crystal, symmetry, system, method, remark, result
gas-phase reaction [LiEt]2 → 2 LiEt, -, -, a collision-limit estimate on ωB97M(2)//PBE0-D3(BJ), not checked against measurements, log10 of an upper bound on the high-pressure rate constant in s⁻¹ (200 °C) -2.3; log10 of an upper bound on the high-pressure rate constant in s⁻¹ (300 °C) 1.3; log10 of an upper bound on the high-pressure rate constant in s⁻¹ (400 °C) 3.8
amorphous HfO₂ with 6.7×10¹⁴ OH/cm², -, "reaction OH* + nPrCOOH → C4H7O2* + H2O (nPrCOOH = butanoic acid), 1.19 nm² cell, gas at 10 Pa", transition-state theory on optB88-vdW//r²SCAN+rVV10, r2SCAN+rVV10 missed its lab check on sticking probabilities; an upper limit; no saddle was found; one patch of a glass that a learned potential made; other bonds change too; with estimated vibrations, "log10 of the net rate per site in s⁻¹, ignoring competing reactions (150 °C) 4.4; log10 of the net rate per site in s⁻¹, ignoring competing reactions (250 °C) 4.4; log10 of the net rate per site in s⁻¹, ignoring competing reactions (350 °C) 4.3; log10 of the net rate per site in s⁻¹, ignoring competing reactions (450 °C) 4.3"
O interstitial in an amorphous In-Ga mixed oxide (In:Ga = 2:1 by moles of metal), -, "at a site where it rests at charge 0 as a peroxide ion, with O bonded to Ga at 1.88 Å, In at 2.39 Å, and O bonded to Ga at 1.90 Å, In at 2.23 Å, Fermi level at the conduction band minimum, against ½O2", HISS, "a learned potential made the glass; not checked against measurements, and a related check on crystals missed; one site in one model", formation energy (charge 0) 0.79 eV; formation energy (charge -2) -1.69 eV
Rh interstitial in a-HfO₂, -, "charge -1, Fermi level at mid-gap, mean over cells' lowest sites", HSE06 on r²SCAN geometries, not checked against measurements; a learned potential made the glass; the glass settled further in some cells, solution energy (against a free Rh atom) -1.30 eV
CH₃OH(a) → CH₂OH(a) + H(a) on the Si-terminated (110) face of Mo₃Si, -, -, rev-vdW-DF2, "the barrier may be too low, as DFT didn't follow the whole path", C-H distance in the transition state (breaking bond) 1.70 Å; magnitude of the transition state's imaginary frequency (rigid slab) 329 cm-1; net Bader charge on the adsorbate in the transition state -0.55 e; zero-point correction to the forward barrier -0.17 eV
"BuNH2 adsorbed on Ru(0001), with a full layer of H in fcc hollows", -, "coverage 0.99 per nm², intact", r²SCAN+rVV10, -, shortest bond from adsorbate N to surface Ru 2.41 Å; largest change in C-N bond length on adsorption 0.018 Å
fluorinated bixbyite In₂O₃(111) with 3.4 F/nm², -, "ligand transfer F* + SiHCl(CH3)2 → H* + SiFCl(CH3)2, which hands H to a top In atom (originally bonded to 3 O and 3 F), 1.78 nm² cell", r²SCAN+rVV10, -, H-In distance at the transition state (a bond that the reaction forms) 1.81 Å; Si-F distance at the transition state (a bond that the reaction forms) 1.82 Å; Si-H distance at the transition state (a bond that the reaction breaks) 1.74 Å; F-In distance at the transition state (a bond that the reaction breaks) 3.08 Å; lower bound on the transition state's imaginary frequency 95 cm-1
acac-release step BH₂OC(CH₃)(CHC(CH₃)(O))* ⟶ acac* + BH₂* at the Mo(321) surface, -, acac: acetylacetonate, r²SCAN+rVV10//rev-vdW-DF2, the same calculation in rev-vdW-DF2 missed its lab check, activation barrier from the adsorbed reactant 0.47 eV; energy of the transition state relative to the gas-phase reactant -3.57 eV
Rh, "Fm3̄m, no. 225", substitutional Ti impurity (TiRh), RPBE on r²SCAN geometries, not checked against measurements, solution energy (against bulk Ti) -2.36 eV
polar orthorhombic Hf₀.₅Zr₀.₅O₂ (space group 29) with cation-site Ca at 3.12% and compensating O vacancies on 1.56% of the O sublattice, -, "(001) film at +2% biaxial strain, one quasi-random Zr16Hf15CaO63 cell, single domain, axis 1 the long one and 3 along the polarization as counted from fluorite", DFT-PBEsol, not checked against measurements, piezoelectric constant e33 -1.91 C/m²; piezoelectric constant e31 -2.60 C/m²; piezoelectric constant e32 -1.86 C/m²; piezoelectric constant e15 -0.52 C/m²; piezoelectric constant e24 0.50 C/m²
InGaZnO₄, "P2/m, no. 10", "N dopant on an O site (NO), Ga and Zn ordered in rows, charge -1, on the O site with 2 Ga at 1.90 Å and 2 Zn at 1.99 to 2.34 Å", DFT (r2SCAN), "such values missed their lab check, which had only other elements", initial-state Ga 2p binding-energy shift from the perfect crystal (mean over 2 atoms 1.9 Å from the defect's centre) -0.66 eV; initial-state Zn 2p binding-energy shift from the perfect crystal (one atom 1.9 Å from the defect's centre) -0.51 eV; initial-state Zn 2p binding-energy shift from the perfect crystal (one atom 2.1 Å from the defect's centre) -0.78 eV; initial-state Ga 2p binding-energy shift from the perfect crystal (one atom 3.9 Å from the defect's centre) -0.45 eV
"(Sr, Ge)-codoped w-GaN with Sr on 12.5% and Ge on 12.5% of cation sites", -, "stress-free, one quasi-random Ga36Sr6Ge6N48 cell", hybrid DFT (HSE06), not checked against measurements, static permittivity perpendicular to c (at fixed strain) 10.67; static permittivity along c (at fixed strain) 11.40